First-principles data

crystal; system; theory; remark; result
unsupported (011) nanosheet comprising 8 cationic layers of orthorhombic Pca21-HfO2; P along c, adsorption of 2 OH⁻ on the P+ surface and 2 H⁺ on the P− surface per 37 Å²; r2SCAN+rVV10; "the same calculation in HSE06 missed its lab check; it may have no barrier to the lower form; sensitive to the arrangement of H; only metastable; the k-mesh can miss a band edge"; "bulk-referenced IP on the positive side of the polarization 6.14 eV; E_vac − E_VBM(bulk) at the negative polar surface 5.43 eV"
M-phase (P21/c) Hf0.5Zr0.5O2 (-101) film with 8 layers of metal ions and vacuum on both sides; layered Hf/Zr ordering, 4 adsorbed H2O per face, 35 Å² surface cell; r2SCAN+rVV10; "not checked against measurements; some molecules are loosely bound and turn easily; sensitive to the arrangement of H; the k-mesh can miss a band edge"; "VBM depth below the mean vacuum level of the two faces 6.96 eV; electron affinity referenced to the mean vacuum level of the two surfaces 2.61 eV; computed band gap (counting any surface states) 4.3 eV"
M-phase (P21/c) ZrO2 (100) film with 6 layers of metal ions and vacuum on both sides; double-sided HCl adsorption, 1 per side per 28 Å² cell; one-shot HSE06 on r2SCAN+rVV10 orbitals and geometries; "not checked against measurements; sensitive to the arrangement of H; the k-mesh can miss a band edge"; "VBM depth below the mean vacuum level of the two faces 9.02 eV; electron affinity referenced to the mean vacuum level of the two surfaces 4.00 eV; computed band gap (counting any surface states) 5.0 eV"